LiNi2ScO4 in Cmmm by r2SCAN+U+rVV10 -> ρ 5.16 g/cm^3, decomposition energy (negative if stable) 37 meV/atom
SrLaPt6P2 in P4mm, #99 by r2SCAN -> ρ 13.19 g/cm^3, decomposition energy (negative if stable) 19 meV/atom, cohesive energy of the solid 5.69 eV atom⁻¹, electronic density of states at the Fermi level N(E_F) 0.59 per eV per atom
Li2CN2 in I4/mmm by r2SCAN -> ρ 1.54 g/cm^3, decomposition energy (negative if stable) -366 meV/atom, cohesive energy of the solid 4.83 eV atom⁻¹; vs measured: density = 1.51 g/cm³ (tetragonal)
NiRu3Al4 in P4/mmm, #123 by r2SCAN -> ρ 7.54 g/cm^3, decomposition energy (negative if stable) 20 meV/atom, cohesive energy of the solid 5.48 eV atom⁻¹, electronic density of states at the Fermi level N(E_F) 0.47 per eV per atom
Mo6N7 in Fm-3m, #225 by r2SCAN -> ρ 7.92 g/cm^3, decomposition energy (negative if stable) 137 meV/atom, cohesive energy of the solid 5.63 eV atom⁻¹, electronic density of states at the Fermi level N(E_F) 0.16 per eV per atom
Ca9Zn(AsO4)6(O2) in P1, #1 by r2SCAN+rVV10 -> ρ 3.89 g/cm^3, decomposition energy (negative if stable) 23 meV/atom, cohesive energy of the solid 5.14 eV atom⁻¹
Rb2WO(O2)F4 in Cmc21, #36 by r2SCAN+rVV10 -> ρ 4.77 g/cm^3, decomposition energy (negative if stable) 82 meV/atom, cohesive energy of the solid 4.77 eV atom⁻¹
Pd5AuSn2 in P4/mmm, #123 by r2SCAN -> ρ 12.25 g/cm^3, decomposition energy (negative if stable) 25 meV/atom, cohesive energy of the solid 4.23 eV atom⁻¹, electronic density of states at the Fermi level N(E_F) 0.37 per eV per atom
LaCdPSe in P3m1 by r2SCAN+rVV10 -> ρ 5.43 g/cm^3, decomposition energy (negative if stable) 57 meV/atom, cohesive energy of the solid 4.26 eV atom⁻¹
AcHO in P4/nmm, #129 by r2SCAN -> ρ 7.73 g/cm^3, decomposition energy (negative if stable) 6 meV/atom, cohesive energy of the solid 5.26 eV atom⁻¹
W7Tc2Si in P4/mmm, #123 by r2SCAN -> ρ 16.54 g/cm^3, decomposition energy (negative if stable) 21 meV/atom, cohesive energy of the solid 7.40 eV atom⁻¹, electronic density of states at the Fermi level N(E_F) 0.40 per eV per atom
NbV9O10 in I41/a, #88 by r2SCAN+U -> ρ 5.78 g/cm^3, decomposition energy (negative if stable) 112 meV/atom
Nd4Si2PO8Cl in P21/m, #11 by r2SCAN -> ρ 5.58 g/cm^3, decomposition energy (negative if stable) 37 meV/atom
Sr2CuSF3 in P4/nmm by r2SCAN -> ρ 4.71 g/cm^3, decomposition energy (negative if stable) 6 meV/atom, cohesive energy of the solid 5.00 eV atom⁻¹
FePtP6 in Pn-3, #201 by r2SCAN -> ρ 5.89 g/cm^3, decomposition energy (negative if stable) -7 meV/atom, cohesive energy of the solid 4.36 eV atom⁻¹
D019 Ni3In by r2SCAN -> ρ 9.52 g/cm^3, decomposition energy (negative if stable) 51 meV/atom, electronic density of states at the Fermi level N(E_F) 0.65 per eV per atom
Pd5PtSnSi2 in P212121, #19 by r2SCAN -> ρ 10.79 g/cm^3, decomposition energy (negative if stable) 45 meV/atom, cohesive energy of the solid 4.93 eV atom⁻¹, electronic density of states at the Fermi level N(E_F) 0.18 per eV per atom
Ca3Mg2Se5 in I-4, #82 by r2SCAN+rVV10 -> ρ 3.97 g/cm^3, decomposition energy (negative if stable) 30 meV/atom, cohesive energy of the solid 4.34 eV atom⁻¹
RbCdAs in P4/nmm, #129 by r2SCAN -> ρ 5.10 g/cm^3, decomposition energy (negative if stable) -82 meV/atom, cohesive energy of the solid 2.10 eV atom⁻¹
BaCu2Te2 in Pnma, #62 by r2SCAN+rVV10 -> ρ 6.81 g/cm^3, decomposition energy (negative if stable) 16 meV/atom, cohesive energy of the solid 3.97 eV atom⁻¹
Nd2MgHfO6 in P21/c, #14 by r2SCAN -> ρ 7.62 g/cm^3, decomposition energy (negative if stable) -3 meV/atom
LuHf2TiRu2Ir2 in R-3m, #166 by r2SCAN -> ρ 14.37 g/cm^3, decomposition energy (negative if stable) 76 meV/atom, cohesive energy of the solid 6.94 eV atom⁻¹, electronic density of states at the Fermi level N(E_F) 0.74 per eV per atom
HfGa in Cmcm, #63 by PBEsol -> ρ 11.37 g/cm^3, decomposition energy (negative if stable) -26 meV/atom, electronic density of states at the Fermi level N(E_F) 0.50 per eV per atom
CsCl-type RuGa by r2SCAN+rVV10 -> ρ 10.61 g/cm^3, cohesive energy of the solid 5.20 eV atom⁻¹, electronic density of states at the Fermi level N(E_F) 0.864 per eV per atom
In3Zr9N10 in P-3m1, #164 by r2SCAN -> ρ 6.97 g/cm^3, decomposition energy (negative if stable) 39 meV/atom, cohesive energy of the solid 6.43 eV atom⁻¹, electronic density of states at the Fermi level N(E_F) 0.32 per eV per atom
NbGeAs in P4/nmm, #129 by r2SCAN+rVV10 -> ρ 7.88 g/cm^3, decomposition energy (negative if stable) 3 meV/atom, cohesive energy of the solid 5.17 eV atom⁻¹, electronic density of states at the Fermi level N(E_F) 0.30 per eV per atom
VSb2I2 in P-3m1, #164 by r2SCAN+D3 -> ρ 5.36 g/cm^3, decomposition energy (negative if stable) 35 meV/atom
Hf6Ge7Se7 in I4/mmm, #139 by r2SCAN+rVV10 -> ρ 9.24 g/cm^3, decomposition energy (negative if stable) 84 meV/atom, cohesive energy of the solid 5.33 eV atom⁻¹, electronic density of states at the Fermi level N(E_F) 0.16 per eV per atom
Y2Cu2O5 in Pna21, #33 by r2SCAN+U+rVV10 -> ρ 5.48 g/cm^3, decomposition energy (negative if stable) 23 meV/atom
Cu2Nb2Se3S in P212121, #19 by r2SCAN+rVV10 -> ρ 6.72 g/cm^3, decomposition energy (negative if stable) 40 meV/atom, cohesive energy of the solid 4.90 eV atom⁻¹
LaNiO3 in Pnma by r2SCAN -> ρ 7.23 g/cm^3, decomposition energy (negative if stable) -65 meV/atom, cohesive energy of the solid 5.91 eV atom⁻¹, electronic density of states at the Fermi level N(E_F) 0.11 per eV per atom; vs measured: LaNiO3 (rhombohedral, R-3c): density = 7.219 g/cm³
La4NiCd in F-43m by r2SCAN -> ρ 6.80 g/cm^3, decomposition energy (negative if stable) -3 meV/atom, cohesive energy of the solid 3.83 eV atom⁻¹, electronic density of states at the Fermi level N(E_F) 0.82 per eV per atom